- (010) VWAsP surface (Pmn21), film thickness 5.7 Å: rMS-RPBEl (remark: doubtful: it includes the strain energy of another functional's geometry) surface energy 2.07 J/m2
- (110) BaZn2 surface (Imma), film thickness 8.4 Å: HISS (remark: doubtful: it includes the strain energy of another functional's geometry) surface energy 0.60 J/m2
- (100) HfAu5 surface (C2/m), film thickness 13.2 Å: r²SCAN surface energy 1.12 J/m2
- Sr3RhN3 (P63/m), (0001) surface, 5.3 Å film: HSE (remark: doubtful: it includes the strain energy of another functional's geometry) surface energy 0.72 J/m2
- (110) CaNiIn4 surface (Cmcm), film thickness 4.2 Å: r²SCAN surface energy 0.88 J/m2
- (11-20) B3P2As surface (P3m1), film thickness 6.5 Å: PET-OMat-S (machine-learned potential) surface energy 1.67 J/m2
- (001) Ag4SiO4 surface (P42/n), film thickness 9.3 Å: vdW-DF3-opt2 (remark: doubtful: it includes the strain energy of another functional's geometry) surface energy 0.79 J/m2
- Cr8Rh (I4/mmm), (101) surface, 5.4 Å film: GGA-PBEsol surface energy 3.38 J/m2
- (101) BaFe2Se4 surface (I4/m), film thickness 12.9 Å: SevenNet-l3i5 (machine-learned potential) (remark: not the ground state) surface energy 0.36 J/m2
- (11-20) LaAgSeTe surface (R-3m), film thickness 11.8 Å: HISS (remark: doubtful: it includes the strain energy of another functional's geometry) surface energy 0.46 J/m2
- (11-20) Ti3CrN4 surface (R-3m), film thickness 7.4 Å: HSE (remark: doubtful: it includes the strain energy of another functional's geometry) surface energy 2.99 J/m2
- (010) SrYAgSTe2 surface (Cmcm), film thickness 21.4 Å: r2SCAN+D3(BJ) (remark: doubtful: it includes the strain energy of another functional's geometry) surface energy 0.72 J/m2
- (110) CuAlGe surface (F-43m), film thickness 4.1 Å: DFT-LDA (remark: doubtful: it includes the strain energy of another functional's geometry) surface energy 1.17 J/m2
- (100) AuSn5P4 surface (I4/mmm), film thickness 5.9 Å: HSE (remark: doubtful: it includes the strain energy of another functional's geometry) surface energy 0.63 J/m2
- (010) La3In2Ga2 surface (C2/m), film thickness 8.3 Å: GGA-PBEsol surface energy 1.02 J/m2
- (110) Sc4CoNi3 surface (P4/mmm), film thickness 8.8 Å: HSE (remark: doubtful: it includes the strain energy of another functional's geometry) surface energy 1.55 J/m2
- Cd2OSe (I-42d), (110) surface, 3.9 Å film: r2SCAN+D4 surface energy 0.50 J/m2
- (10-10) Zr6SiSb2 surface (P-62m), film thickness 6.5 Å: GGA-PBEsol surface energy 1.63 J/m2
- EuMoO4 (I41/a), (001) surface, 8.6 Å film: GGA-PBEsol surface energy 0.54 J/m2
- (110) BaIr8P4 surface (I4/m), film thickness 7.3 Å: GGA-PBEsol surface energy 2.08 J/m2
- (010) Rb2CaZn2Se4 surface (C2/m), film thickness 8.2 Å: HSE surface energy 0.48 J/m2
- (001) Zr2CoGe surface (P21/m), film thickness 13.7 Å: HISS (remark: doubtful: it includes the strain energy of another functional's geometry) surface energy 1.76 J/m2
- BaPt4Si4 (I4/m), (100) surface, 8.4 Å film: optPBE-vdW (remark: doubtful: it includes the strain energy of another functional's geometry) surface energy 1.24 J/m2
- (100) Ta3W2Mo2 surface (P-1), film thickness 8.1 Å: vdW-DF-cx (remark: doubtful: it includes the strain energy of another functional's geometry) surface energy 3.53 J/m2